DFT results

[HSE] rhombohedral CaRuO3 (calcium ruthenium trioxide) (R-3c, rhombohedral), (11-20) surface, 11.0 Å thin film: net moment = 0.4 μB per atom
[BEEF-vdW] K2IrO4 (C2/m), (001) surface, 11.6 Å film: net moment = 0.1 μB per atom
[r²SCAN] monoclinic Fe1 Si2 Ti2 (C2/m, monoclinic), (010) surface, 5.6 Å thin film: net moment = 0.5 μB per atom
[r²SCAN] ZrNb2CrC4 (R3m): net moment = 0.3 μB per atom
[HSE] tetragonal Au2 Er1 Sn1 (I4/mmm, tetragonal): net moment = 0.8 μB per atom
[HSE] orthorhombic Fe4 Pd3 Pt2 (Imm2, orthorhombic) (remark: doubtful: the cells may differ in a second way, such as a distortion that only some of them made, so their differences needn't come from the stated change): net moment = 1.6 μB per atom
[BEEF-vdW] tetragonal Fe6 Ge1 Zn1 (P4/mmm, tetragonal): net moment = 1.8 μB per atom
[GGA-PBEsol] tetragonal Ge1 Mg1 Mn1 (P4/nmm, tetragonal), (100) surface, 9.6 Å thin film: net moment = 0.7 μB per atom
[r²SCAN] RbCoBiCl6 (P312), (11-20) surface, 10.0 Å film: net moment = 0.3 μB per atom
[r²SCAN] mcbirneyite (copper(II) orthovanadate), (001) surface, 18.2 Å thin film: net moment = 0.2 μB per atom
[HSE] CaBe2Ge2-type ThCo2P2: net moment = 0.2 μB per atom
[HISS] LiVSi2O6 clinopyroxene (C2/c, monoclinic): net moment = 0.2 μB per atom
[optB88-vdW] In3 Ti4, (0001)-oriented slab, approximately 12 Å in thickness, {0001}-oriented in the parent hexagonal frame, gallium in place of the outermost indium: net moment = 0.2 μB per atom
[WC] tetragonal Fe1 Zn2 (I41/amd, tetragonal): net moment = 0.7 μB per atom
[GGA-PBEsol] CoPt2Ni (R-3m), (11-20) surface, 6.7 Å film: net moment = 0.9 μB per atom
[HSE] tetragonal Cu2 Mg1 Mn1 S4 (I-42m, tetragonal), (100) surface, 13.3 Å thin film: net moment = 0.5 μB per atom